First-principles data

According to r²SCAN+rVV10, glassy (SnO<sub>2</sub>)<sub>0.5</sub>(ZnO)<sub>0.233</sub>(Ga<sub>2</sub>O<sub>3</sub>)<sub>0.111</sub>(ZrO<sub>2</sub>)<sub>0.156</sub> (remark: a learned potential made the glass) has a specific heat capacity in the harmonic approximation at 100 K of 0.177 J g⁻¹ K⁻¹, a specific heat capacity in the harmonic approximation at 150 K of 0.265 J g⁻¹ K⁻¹, a specific heat capacity in the harmonic approximation at 200 K of 0.334 J g⁻¹ K⁻¹, a specific heat capacity in the harmonic approximation at 250 K of 0.385 J g⁻¹ K⁻¹, a specific heat capacity in the harmonic approximation at 300 K of 0.422 J g⁻¹ K⁻¹ and a specific heat capacity in the harmonic approximation at 400 K of 0.470 J g⁻¹ K⁻¹.
According to DFT-r2SCAN, melt-quenched amorphous Co<sub>74</sub>B<sub>19</sub>P<sub>7</sub> (remark: a learned potential made the glass) has a specific heat capacity in the harmonic approximation at 500 K of 0.491 J g⁻¹ K⁻¹ and a specific heat capacity in the harmonic approximation at 600 K of 0.500 J g⁻¹ K⁻¹.
According to r²SCAN+rVV10, glassy (B<sub>2</sub>O<sub>3</sub>)<sub>0.65</sub>(Al<sub>2</sub>O<sub>3</sub>)<sub>0.35</sub> (remark: a learned potential made the glass) has a specific heat capacity in the harmonic approximation at 100 K of 0.304 J g⁻¹ K⁻¹, a specific heat capacity in the harmonic approximation at 150 K of 0.467 J g⁻¹ K⁻¹, a specific heat capacity in the harmonic approximation at 200 K of 0.614 J g⁻¹ K⁻¹, a specific heat capacity in the harmonic approximation at 250 K of 0.742 J g⁻¹ K⁻¹, a specific heat capacity in the harmonic approximation at 300 K of 0.851 J g⁻¹ K⁻¹ and a specific heat capacity in the harmonic approximation at 400 K of 1.02 J g⁻¹ K⁻¹.
According to r²SCAN+rVV10, glassy (SnO<sub>2</sub>)<sub>0.79</sub>(ZnO)<sub>0.21</sub> (remark: a learned potential made the glass) has a specific heat capacity in the harmonic approximation at 100 K of 0.166 J g⁻¹ K⁻¹, a specific heat capacity in the harmonic approximation at 150 K of 0.246 J g⁻¹ K⁻¹, a specific heat capacity in the harmonic approximation at 200 K of 0.308 J g⁻¹ K⁻¹, a specific heat capacity in the harmonic approximation at 250 K of 0.355 J g⁻¹ K⁻¹, a specific heat capacity in the harmonic approximation at 300 K of 0.389 J g⁻¹ K⁻¹ and a specific heat capacity in the harmonic approximation at 400 K of 0.432 J g⁻¹ K⁻¹.
At the r²SCAN+rVV10 level, amorphous Ge40S33Te27 (remark: a learned potential made the glass) shows a specific heat capacity in the harmonic approximation at 100 K of 0.216 J g⁻¹ K⁻¹, a specific heat capacity in the harmonic approximation at 150 K of 0.263 J g⁻¹ K⁻¹, a specific heat capacity in the harmonic approximation at 200 K of 0.289 J g⁻¹ K⁻¹, a specific heat capacity in the harmonic approximation at 250 K of 0.304 J g⁻¹ K⁻¹, a specific heat capacity in the harmonic approximation at 300 K of 0.313 J g⁻¹ K⁻¹ and a specific heat capacity in the harmonic approximation at 400 K of 0.323 J g⁻¹ K⁻¹.
At the r²SCAN+rVV10 level, glassy Al<sub>0.52</sub>B<sub>0.48</sub>O<sub>1.018</sub>N<sub>0.321</sub> (remark: a learned potential made the glass) shows a specific heat capacity in the harmonic approximation at 100 K of 0.242 J g⁻¹ K⁻¹, a specific heat capacity in the harmonic approximation at 150 K of 0.414 J g⁻¹ K⁻¹, a specific heat capacity in the harmonic approximation at 200 K of 0.571 J g⁻¹ K⁻¹, a specific heat capacity in the harmonic approximation at 250 K of 0.707 J g⁻¹ K⁻¹, a specific heat capacity in the harmonic approximation at 300 K of 0.821 J g⁻¹ K⁻¹ and a specific heat capacity in the harmonic approximation at 400 K of 0.993 J g⁻¹ K⁻¹.
At the r²SCAN+rVV10 level, amorphous B46H27N27 at 2.744 g/cm³ (remark: a learned potential made the glass; the glass is under strong stress) shows a specific heat capacity in the harmonic approximation at 500 K of 1.55 J g⁻¹ K⁻¹ and a specific heat capacity in the harmonic approximation at 600 K of 1.77 J g⁻¹ K⁻¹.
According to r²SCAN+rVV10, glassy (SiO<sub>2</sub>)<sub>0.667</sub>(B<sub>2</sub>O<sub>3</sub>)<sub>0.167</sub>(Na<sub>2</sub>O)<sub>0.167</sub> (remark: a learned potential made the glass; the cells have voids) has a specific heat capacity in the harmonic approximation at 100 K of 0.336 J g⁻¹ K⁻¹, a specific heat capacity in the harmonic approximation at 150 K of 0.492 J g⁻¹ K⁻¹, a specific heat capacity in the harmonic approximation at 200 K of 0.620 J g⁻¹ K⁻¹, a specific heat capacity in the harmonic approximation at 250 K of 0.726 J g⁻¹ K⁻¹, a specific heat capacity in the harmonic approximation at 300 K of 0.816 J g⁻¹ K⁻¹ and a specific heat capacity in the harmonic approximation at 400 K of 0.956 J g⁻¹ K⁻¹.
According to r²SCAN+rVV10, glassy (ZrO<sub>2</sub>)<sub>0.424</sub>(Ta<sub>2</sub>O<sub>5</sub>)<sub>0.176</sub>(GeO<sub>2</sub>)<sub>0.259</sub>(TeO<sub>2</sub>)<sub>0.141</sub> (remark: a learned potential made the glass) has a specific heat capacity in the harmonic approximation at 100 K of 0.160 J g⁻¹ K⁻¹, a specific heat capacity in the harmonic approximation at 150 K of 0.239 J g⁻¹ K⁻¹, a specific heat capacity in the harmonic approximation at 200 K of 0.299 J g⁻¹ K⁻¹, a specific heat capacity in the harmonic approximation at 250 K of 0.345 J g⁻¹ K⁻¹, a specific heat capacity in the harmonic approximation at 300 K of 0.380 J g⁻¹ K⁻¹ and a specific heat capacity in the harmonic approximation at 400 K of 0.425 J g⁻¹ K⁻¹.
According to r²SCAN+rVV10, glassy (SnO<sub>2</sub>)<sub>0.81</sub>(GeO<sub>2</sub>)<sub>0.164</sub>(Ga<sub>2</sub>O<sub>3</sub>)<sub>0.026</sub> (remark: a learned potential made the glass) has a specific heat capacity in the harmonic approximation at 500 K of 0.467 J g⁻¹ K⁻¹ and a specific heat capacity in the harmonic approximation at 600 K of 0.484 J g⁻¹ K⁻¹.
At the r²SCAN+rVV10 level, glassy In<sub>20</sub>Ge<sub>21</sub>P<sub>12</sub>Se<sub>47</sub> (remark: a learned potential made the glass) shows a specific heat capacity in the harmonic approximation at 500 K of 0.309 J g⁻¹ K⁻¹ and a specific heat capacity in the harmonic approximation at 600 K of 0.311 J g⁻¹ K⁻¹.
At the DFT-r2SCAN level, glassy Ta<sub>60</sub>Hf<sub>35</sub>N<sub>5</sub> (remark: a learned potential made the glass; some cells are partly ordered) shows a specific heat capacity in the harmonic approximation at 100 K of 0.109 J g⁻¹ K⁻¹, a specific heat capacity in the harmonic approximation at 150 K of 0.125 J g⁻¹ K⁻¹, a specific heat capacity in the harmonic approximation at 200 K of 0.132 J g⁻¹ K⁻¹, a specific heat capacity in the harmonic approximation at 250 K of 0.136 J g⁻¹ K⁻¹, a specific heat capacity in the harmonic approximation at 300 K of 0.139 J g⁻¹ K⁻¹ and a specific heat capacity in the harmonic approximation at 400 K of 0.141 J g⁻¹ K⁻¹.